## a-InGaZnO4 cooled at a rate of 3 × 10¹² K/s, Ga atom (bonded to 4 O at 1.80 to 1.91 Å), quenched structure 1, no defects
LAK on r2SCAN geometries results
remark: such values missed their lab check; a learned potential made the glass
⁷¹Ga C_Q: 24.5 MHz

## amorphous Ga2O3, Ga atom (neighbours O at 1.84, 1.89 and 1.90 Å; H at 1.56 Å; nearest metal Ga at 3.03 Å; 1.56 Å from the defect) at an O vacancy holding one H (charge +1; as H on metal; the missing O was bonded to 3 Ga; nearest metals Ga at 1.9 Å, Ga at 2.2 Å, Ga at 2.3 Å, Ga at 3.3 Å and Ga at 3.7 Å)
DFT-r2SCAN results
remark: such values missed their lab check; a learned potential made the glass
⁷¹Ga C_Q: 24.8 MHz
EFG asymmetry parameter η: 0.79